According to HSE06, the (100) RhPd8 surface (#139) (8.2-Å-thick slab) (remark: doubtful: it includes the strain energy of another functional's geometry) has a surface energy of 1.63 J m⁻². According to LDA, S substituting for Se (next to 2 Ti and 1 Zr) in ZrTiSe4 (P2/m) (1 in 16) has a density of states N(E) averaged over approximately EF ± 0.4 eV of 0.286 states/eV per atom. According to MS-B86bl, BaIn6Ga2 (#123) has a heat of formation of -0.19 eV/atom. At the PBEsol level, neutral Ge on the Ga site in PtGaGe (#216) (24-atom supercell, elemental reference states) shows an E_form of 0.30 eV.